DFT results

compound & space group & theory & bulk modulus B [GPa] \\
\hline
Al7P4As3 & R3m & PET-OMAD-S (machine-learned potential) & 77 \\
Ca2Ti2SnO8 & C2/m & GGA-PBEsol & 129 \\
LaPdGaSn & R3m & PET-OMAD-S (machine-learned potential) & 76 \\
Co2Pt2CuAl & P4mm & MACE-MPA-0 (machine-learned potential) & 193 \\
CdBe4S2Se3 & Imm2 & PET-MAD-S 1.6 (machine-learned potential) & 76 \\
SrAg2Te2 & I4/mmm & PET-OMAD-S (machine-learned potential) & 50 \\
CdSnPAs & I2_12_12_1 & GGA-PBEsol & 59 \\
Hf2TaNbS4Se4 & C2/m & rVV10 & 41 \\